[SevenNet-l3i5+D3(BJ) (machine-learned potential)] Ga2TeSe2 [P1], +2.4% biaxial strain in the (001) plane: energy relative to the unstrained structure = 6.862 meV atom⁻¹, average in-plane stress (σxx + σyy)/2 (tensile > 0) = 1.617 GPa
[DFT (PBEsol)] Rb2K2CdBi2 [R-3m, no. 166], biaxial ε∥ = +2%, (10-10) plane: energy relative to the unstrained structure = 2.606 meV atom⁻¹, average in-plane stress (σxx + σyy)/2 (tensile > 0) = 0.466 GPa
[PET-OMat-S+D3(BJ) (machine-learned potential)] Ti2PtNiSi2 [R3m], -1.2% uniaxial strain along [11-20]: energy relative to the unstrained structure = 1.570 meV atom⁻¹, σ_uniaxial (tensile > 0) = -2.654 GPa
[PET-OMat-S (machine-learned potential)] NbMoPt6 [P4/mmm, no. 123], biaxial ε∥ = -1.5%, (001) plane: energy relative to the unstrained structure = 7.470 meV atom⁻¹, average in-plane stress (σxx + σyy)/2 (tensile > 0) = -5.250 GPa
[r2SCAN+D3(BJ)] In3Al3Se2Te4 [Cm, no. 8], biaxial ε∥ = -0.5%, (001) plane: energy relative to the unstrained structure = 0.302 meV atom⁻¹, average in-plane stress (σxx + σyy)/2 (tensile > 0) = -0.274 GPa
[PET-OMAD-S (machine-learned potential)] Mg2Ti4CN [P-3m1, no. 164], uniaxially strained by -3% along [0001], zero transverse strain: energy relative to the unstrained structure = 6.908 meV atom⁻¹, σ_uniaxial (tensile > 0) = -5.369 GPa
[MACE-MPA-0 (machine-learned potential)] CrN [P63/mmc, no. 194], -3% strain applied along the [1-100] axis: energy relative to the unstrained structure = 6.968 meV atom⁻¹, σ_uniaxial (tensile > 0) = -10.00 GPa
[r2SCAN+D3(BJ)] Hf2Zr2Se7Te [Cm], +2% uniaxial strain along [001]: energy relative to the unstrained structure = 3.420 meV atom⁻¹, σ_uniaxial (tensile > 0) = 2.091 GPa